{"compound": "K2GeAs2", "space_group": "Ibam", "method": "r2SCAN+rVV10", "share of the lattice thermal conductivity that is tunnelling between modes in r2SCAN with dispersion forces at 300 K [%]": 7, "mean width of the phonons, as a share of their frequency, in r2SCAN with dispersion forces at 300 K [%]": 3.0, "free path beyond which half of the heat is carried at 300 K by the Boltzmann equation in r2SCAN [nm]": 17.4, "mean lattice thermal conductivity with one isotope of each element at 300 K by the Boltzmann equation in r2SCAN [W/(m K)]": 1.50, "share of the heat-carrying phonons' scattering that is by four-phonon collisions at 300 K by the Boltzmann equation in r2SCAN [%]": 13, "lattice thermal conductivity in its best direction at 300 K by the Boltzmann equation in r2SCAN [W/(m K)]": 2.50}